formula	symmetry	case	functional	result
YMnCo4	F-43m	neutral Co-on-Y antisite, 24-atom cell, from the pure elements	r²SCAN+rVV10	formation energy 1.24 eV
Hf2SnSe6	-	neutral Hf-on-Sn antisite in a sheet, 36-atom cell	r2SCAN	ionization potential 6.14 eV